Calculated properties

r²SCAN ΔSCF on r²SCAN+rVV10 geometries run on clean InP(110), O atom (bonded to O, and to P of the surface) of intact adsorbed O2, areal coverage of 0.68 per square nanometer (remark: not checked against measurements; a bond of the surface opens) finished: O 1s BE shift, initial-state part (reference: O bonded to 2 H in gas-phase H2O) = 2.19 eV
DFT-r2SCAN run on Ti-site Re in amorphous Ru50Ti50, unweighted average over sites (remark: not checked against measurements; a learned potential made the glass; only 1 site gave a value) finished: formation energy of the substitutional atom, bulk Re and Ti references = 1.12 eV
optB88-vdW on rev-vdW-DF2 geometries run on pristine Au(111), ordered monolayer of the sulfonic acid C10H5F17O3S (R-SO3H → RSO3* + ½ H2, R = 1H,1H,2H,2H-perfluorodecyl), 3.43 molecules/nm², 1 per cell (remark: not checked against measurements; without the herringbone reconstruction) finished: reaction energy per molecule relative to the uncoated surface and gas-phase molecules (negative = favorable) = -1.44 eV
RPBE at r²SCAN's lattice run on zinc-blende GaAs (F-43m), Cu on Ga's site next to Si on Ga's site, charge -1, Cs symmetry, local vibrational mode: the 3rd highest of 3 finished: ω_harm (64-site cell, 1 k-point) = 362 cm^-1
HSE06 + one-dimensional multiphonon theory run on wurtzite gallium(III) nitride, complex of scandium substituting for gallium and lithium substituting for gallium, overall spin moment 2 μB when the defect charge is 0, 1 μB when it is -1 (remark: the spin is unsure; the carrier changes its orbital on the way; from an extrapolated curve; near or past the s-wave limit, so it only shows fast capture; such values missed their lab check badly, and real capture can be far faster) finished: σp (direct multiphonon, 300 K, q = -1) = 3.4e-13 cm², σp (direct multiphonon, 150 K, q = -1) = 6.7e-13 cm², σp (direct multiphonon, 450 K, q = -1) = 2.2e-13 cm², direct multiphonon hole capture coefficient at 300 K for the defect in charge state -1 = 3.4e-06 cm³/s, local Arrhenius activation energy of the cross-section for capturing a hole at charge -1, near 300 K = -0.03 eV
PBEsol ΔSCF on HSE06 geometries run on o-Hf0.5Zr0.5O2(100) on a-SiO2, O atom (bonded to 1 Si at 1.62 Å, 1 Hf at 2.07 Å and 1 Zr at 2.45 Å; 3.1 Å from the defect's centre; 0.1 Å into the orthorhombic Hf0.5Zr0.5O2 from the interface) at an O vacancy with added F (charge -1; 0.7 Å into the orthorhombic Hf0.5Zr0.5O2 from the interface) in a stack (remark: atoms' shifts narrowly missed their lab check; one small model of the interface; the alloy is an ordered stand-in) finished: ΔBE O 1s vs. the mean reference line in pristine orthorhombic Hf0.5Zr0.5O2 = 0.05 eV, initial-state part of the O 1s shift relative to the mean line inside the orthorhombic Hf0.5Zr0.5O2 without the defect = -0.54 eV, final-state contribution to the O 1s core-level shift relative to the average line inside defect-free orthorhombic Hf0.5Zr0.5O2 = 0.59 eV
HSE06 on r²SCAN geometries run on amorphous In-Ga-Zn-O (In:Ga:Zn = 1:3:2), O atom (bonded to 1 In, 1 Ga and 1 Zn; 3.15 Å from the defect) at an O vacancy (charge 0; the missing O was bonded to 2 In, 1 Ga and 1 Zn; nearest metals In at 1.8 Å, Zn at 1.9 Å, In at 2.3 Å, Zn at 3.2 Å and Ga at 3.2 Å) (remark: such values missed their lab check; a learned potential made the glass; includes a lasting rearrangement of the glass) finished: electric quadrupole coupling constant C_Q of the O-17 nucleus = 4.04 MHz
HISS run on monoclinic hafnia, complex of hydrogen at an interstitial site and tantalum substituting for hafnium, μ_tot(q = +2) = 0 μB, μ_tot(q = +1) = 1 μB, q = +1 in a metastable atomic configuration (remark: one charge is never the lowest (negative U); the pair isn't bound at some charges; such values missed their lab check) finished: full width at half maximum of the emission band at 0 K for electron capture at charge +2 = 0.58 eV
r²SCAN+rVV10 on rescaled PBEsol geometries run on Al (Fm-3m), adsorbed atomic H on the (111) surface, unreconstructed, with the B step (close-packed, with a triangular microfacet), on the vicinal (332) surface with terraces 13.1 Å wide, one H per 8.5 Å of step, with H at the step, bonded to 1 Al of the step's edge (remark: not checked against measurements) finished: energy relative to the most stable terrace site = -0.23 eV
r²SCAN ΔSCF on r²SCAN+rVV10 geometries run on Cl-terminated Si0.5Ge0.5(100)-(2×1) (one Cl per dimer atom), Si atom (in H8NSi3; bonded to 2 H and N, and to Cl of the surface) of reacted trisilylamine (split into ClH8NSi3 (with Cl from the slab, with no bond to the surface) and H (on Ge)), areal coverage of 0.82 per square nanometer (remark: not checked against measurements; one random arrangement of the alloy; other products may be lower) finished: ΔEB(Si 2p3/2) relative to gaseous SiH3(NSi2H6) (reference Si bound to 3 H and N) = 0.02 eV, initial-state component of the Si 2p3/2 core-level binding energy shift, referenced to Si bonded to 3 H and N in isolated gas-phase SiH3(NSi2H6) = 1.12 eV, Si 2p3/2 core-level shift, final-state (screening) term, referenced to Si bound to 3 H and N in gaseous SiH3(NSi2H6) = -1.10 eV
r²SCAN ΔSCF on r²SCAN+rVV10 geometries run on SiO2(101) (α-cristobalite, single SiOH: 4.9 nm⁻²), N atom (in Cl3H2NTa; bonded to 2 H and Ta) of the adsorbed product of the step O-TaCl4* + NH3 → O-TaCl3(NH2)* + HCl (earlier: TaCl5 binds at O-H and loses Cl as HCl), areal coverage of 0.61 per square nanometer (remark: not checked against measurements; the product may have lower forms) finished: N 1s binding energy shift relative to N bonded to 3 H in gas-phase NH3 = -0.97 eV, N 1s BE shift, initial-state part (reference: N bonded to 3 H in gas-phase NH3) = 1.62 eV, final-state term of ΔBE(N 1s) vs. gas-phase NH3 (reference N bonded to 3 H) = -2.59 eV
r²SCAN+rVV10 + harmonic transition-state theory on rescaled r²SCAN geometries and vibrations run on TiSi2 (Cmcm), I migration by the interstitial mechanism, at rest I takes a site of Si and pushes that atom out, in the fastest direction, along [001], under 1 bar of I2, as if the solution stayed dilute and no compound formed (remark: not checked against measurements; the lowest interstitial has a host atom off its site, which may take a high barrier to reach; the small cell strains the interstitial, raising its energy; the small cell strains the saddle, raising its energy; a lower path may have been missed; reaching this path from the most stable site may cost more) finished: log10 permeability in atoms/(m·s) at 100 °C = -131.4, log10 permeability in atoms/(m·s) at 400 °C = -65.3, log10 permeability in atoms/(m·s) at 800 °C = -34.6
HISS run on interstitial O near the interface of amorphous Al2O3 on bixbyite In2O3(001), 2.7 Å into the amorphous Al2O3 from interface 2, bonded to 1 Al + 1 In + 1 O at charge +2, bonded to 3 Al at charge -2 (remark: one site in one model; the defect moves or rebonds away from this site; not converged with the cell's size; its depth differs with its charge; the same calculation in HSE06 missed its lab check) finished: E(0/-2) − EV in bixbyite In2O3 = 3.33 eV
r²SCAN ΔSCF on r²SCAN+rVV10 geometries run on (0001)-oriented wurtzite-phase ZnO, surface-hydroxylated to 5.6 bridging OH groups/nm², surface Zn atom (bonded to 4 O; 1.3 Å below the adsorbate-free surface's top heavy atom; one of 2 alike) beside the adsorbed product of the step O-H* + ZnMe2 → O-ZnMe* + CH4, areal coverage of 0.92 per square nanometer (remark: its lab check passed, but had no case like this; the slab has an unscreened polarization field; the product may have lower forms) finished: relaxation contribution to the Zn 2p3/2 chemical shift with respect to the substrate peak = 0.10 eV
PBE0-D3(BJ)/SMD//B3LYP-D4 run on Si–O bond cleavage in Si(OH)3-OH via acid hydrolysis with H3O⁺ in water, associative alternative to the lowest reaction path identified, at 1 M etchant with 4 more explicit waters (remark: this method missed its lab check; probably too high, as the hydronium must stay beside the bond) finished: Gibbs free energy barrier at 25 °C (largest rise from the reactants or any preceding minimum) = 73.3 kJ/mol
binary-encounter-Bethe (BEB) theory on G0W0 levels//ωB97X-D3(BJ) run on gaseous RuO(OH), name: hydroxooxoruthenium (remark: not checked against measurements; a ground state's spin is unsure) finished: σ_ion (total, electron impact, 10 eV) = 0.276 Å², σ_ion (total, electron impact, 12 eV) = 0.815 Å², σ_ion (total, electron impact, 15 eV) = 1.90 Å², σ_ion (total, electron impact, 20 eV) = 3.89 Å², σ_ion (total, electron impact, 30 eV) = 6.55 Å², σ_ion (total, electron impact, 50 eV) = 8.85 Å²